Simulation summary

Crystal, Symmetry, Theory, Mean atoms-in-molecules (AIM) basin volume for Ba [Å3], Mean atoms-in-molecules (AIM) basin volume for Ag [Å3], Mean atoms-in-molecules (AIM) basin volume for Ga [Å3]
Ba3Ag2Ga4, "C2/m, monoclinic", DFT (r2SCAN), 29.7, 29.9, 28.7